DFT results

With PBEsol, we obtain for Ag<sub>2</sub>In<sub>9</sub>Pb [C2/m, #12] (far configuration) a density of states within about 0.4 eV of the Fermi energy of 0.426 states/eV per atom.
Calculations on the (110) surface of Y2PdGe [Amm2] (11.5 Å film) with r2SCAN yield an E<sub>vac</sub> − E<sub>F</sub> of 3.73 eV.
With r2SCAN+D3(BJ)-ATM, we obtain for La<sub>3</sub>GaO(110) [C2/m, #12] (t<sub>film</sub> = 12.4 Å) a density of states within about 0.2 eV of the Fermi energy of 0.804 states/eV per atom.
Calculations on a Ta-for-Hf substitution (Ta<sub>Hf</sub>) (site 2 of 4) in Hf<sub>9</sub>TiIn<sub>2</sub> [P4/mmm, #123] (site fraction 1/18) with LDA yield a density of states within about 0.4 eV of the Fermi energy of 1.117 states/eV per atom.
With PBEsol, we obtain for the (100) surface of CsRb4I5 [Immm] (7.8 Å film) an E<sub>surf</sub> of 0.18 J m-2.
Calculations on BaMg<sub>5</sub>Ga<sub>2</sub> [Immm, #71] with r2SCAN+SOC yield a mean atomic volume of 25.0 Å³ per atom.
With HSE06, we obtain for Mg<sub>2</sub>Zn<sub>3</sub>SSe<sub>4</sub> [Imm2, #44] a theoretical largest energy gap near the Fermi level of 2.797 eV and a theoretical highest occupied to lowest unoccupied eigenvalue gap of 2.797 eV.
With r2SCAN, we obtain for Pd<sub>3</sub>Te<sub>2</sub> [Cmcm, #63] a mean atomic volume of 19.8 Å³ per atom.
With vdW-DF3-opt1, we obtain for YScPd<sub>2</sub>Ga<sub>2</sub>(11-20) [P-3m1, #164] (t<sub>film</sub> = 6.6 Å) (remark: doubtful: it includes the strain energy of another functional's geometry) an E<sub>surf</sub> of 1.69 J m-2.
Calculations on I substituting for Te (site 3 of 4) in HfSnTe4 [P3m1] (1 in 16) with LDA yield a density of states within about 0.4 eV of the Fermi energy of 0.446 states/eV per atom.
With LDA, we obtain for a neutral O-site vacancy (V<sub>O</sub>) in terlinguaite (Hg<sub>2</sub>OCl) (pure-element reservoirs, 32-atom supercell) (remark: doubtful: it includes the strain energy of another functional's geometry) an E<sub>f</sub> of 2.62 eV.
Calculations on Zr<sub>3</sub>Ti<sub>3</sub>FeSe<sub>2</sub> [P31m, #157] with AM05 yield a density of states within about 0.4 eV of the Fermi energy of 0.830 states/eV per atom.
Calculations on a Li-for-Pd substitution (Li<sub>Pd</sub>) in Ca<sub>2</sub>PtPd [Fm-3m, #225] (site fraction 1/8) with HSE06 yield a density of states within about 0.4 eV of the Fermi energy of 0.237 states/eV per atom.
With HSE06, we obtain for a (010) film of MnIr5 (about 11 Å thick) (remark: doubtful) an E<sub>vac</sub> − E<sub>F</sub> of 5.34 eV.
Calculations on Ti4Fe5Ga [P4/mmm] with PBEsol yield a second-order elastic constant C<sub>33</sub> of 404.3 GPa, a second-order elastic constant C<sub>44</sub> of 83.66 GPa, a Poisson's ratio from the Hill-averaged bulk and shear moduli of 0.282, a longitudinal wave velocity of the polycrystalline aggregate of 6.938 km s⁻¹, an isotropic aggregate V<sub>S</sub> of 3.822 km s⁻¹ and an elastic Debye temperature θ<sub>D</sub> of 550.6 K.
With PBEsol, we obtain for AlMgZnSbO<sub>6</sub> [R3, #146] a static ε<sub>r</sub> of 12.8.
With r2SCAN+D3(BJ)-ATM, we obtain for a Te-for-Se substitution (Te<sub>Se</sub>) (site 1 of 2) in Pd<sub>3</sub>AgSe<sub>6</sub> [R3, #146] (site fraction 1/24) a substitution energy of 0.06 eV.
With r2SCAN+SOC, we obtain for a neutral Ba vacancy (13-fold site) in Ba2S [P4/nmm] (24-atom cell, S-rich) (remark: doubtful: it includes the strain energy of another functional's geometry) an E<sub>f</sub> of -1.10 eV.
With r2SCAN+SOC, we obtain for the (100) surface of Pt6Ag5 [C2/m] (7.4 Å film) a density of states within about 0.2 eV of the Fermi energy of 0.838 states/eV per atom.
Calculations on La<sub>5</sub>IrGa<sub>2</sub>(100) [Pbam, #55] (t<sub>film</sub> = 19.8 Å) with HSE06 yield an E<sub>vac</sub> − E<sub>F</sub> of 2.43 eV.
Calculations on a Te-for-Se substitution (Te<sub>Se</sub>) in Pd<sub>3</sub>Tl<sub>2</sub>Se<sub>2</sub> [R-3m, #166] (site fraction 1/8) with MS-B86bl (remark: doubtful: it includes the strain energy of another functional's geometry) yield a substitution energy of 0.09 eV.
With HSE06, we obtain for a film, in (001) orientation, of Ca<sub>3</sub>InGa (~8 Å thick ({110} of the parent tetragonal lattice)) an E<sub>vac</sub> − E<sub>F</sub> of 3.22 eV.
With BEEF-vdW, we obtain for Zn<sub>2</sub>SiO<sub>4</sub> [I-42m, #121] a second-order elastic constant C<sub>13</sub> of 88.60 GPa, a second-order elastic constant C<sub>33</sub> of 125.1 GPa, a second-order elastic constant C<sub>44</sub> of 57.78 GPa, a Poisson's ratio from the Hill-averaged bulk and shear moduli of 0.333, a longitudinal wave velocity of the polycrystalline aggregate of 6.058 km s⁻¹ and an isotropic aggregate V<sub>S</sub> of 3.033 km s⁻¹.
With r2SCAN, we obtain for SrCaMg [P-1, #2] a length of lattice vector a of 4.267 angstrom, a lattice constant b of 7.188 angstrom, a unit-cell parameter c of 8.721 angstrom, a theoretical density of 2.063 g/cc, an average nearest-neighbor distance of 3.428 angstrom and an average nearest-neighbor distance around Mg (CN = 8) of 3.539 angstrom.
Calculations on YSc<sub>2</sub>InN<sub>4</sub>(110) [Imma, #74] (t<sub>film</sub> = 11.5 Å) with SevenNet-l3i5 (machine-learned potential) yield an E<sub>surf</sub> of 0.86 J m-2.
With r2SCAN, we obtain for the neutral Sr self-interstitial (Sr<sub>i</sub>) in SrPtCuZn [R3m, #160] (32 atoms/cell) a maximum host-atom displacement of 1.043 angstrom.
Calculations on substitutional cadmium on the aluminum site in WMnAl<sub>2</sub>O<sub>8</sub> [Cmmm] (1 in 4) with TASK yield a M<sub>tot</sub> per cell of 4.997 μB and a largest local magnetic moment (spin contribution) of 3.087 μB.
With BEEF-vdW, we obtain for a neutral H interstitial in Pd3CuO6 [R3] (40-atom cell, from the pure elements) (remark: doubtful: it includes the strain energy of another functional's geometry) an E<sub>f</sub> of 0.06 eV.
Calculations on a Ce-for-La substitution (Ce<sub>La</sub>) in LaPd<sub>7</sub> [Fm-3m, #225] (site fraction 1/4) with LDA yield a density of states within about 0.4 eV of the Fermi energy of 1.106 states/eV per atom.
With PBEsol+DMFT, we obtain for the (0001) surface of Ta4Mo [R-3m] (14.1 Å film) a largest paramagnetic-state d-shell local moment at long times of 0.068 μB, a largest instantaneous d-shell moment m<sub>inst</sub> of 1.759 μB and a quasi-particle mass in units of the bare band mass of 1.013.
With LDA, we obtain for Ta<sub>5</sub>Nb<sub>2</sub>C<sub>7</sub> [R-3m, #166] a density of states within about 0.4 eV of the Fermi energy of 0.328 states/eV per atom.
With r2SCAN, we obtain for C substituting for P in V5P3 [P63/mcm] (1 in 12) a density of states within about 0.4 eV of the Fermi energy of 0.794 states/eV per atom.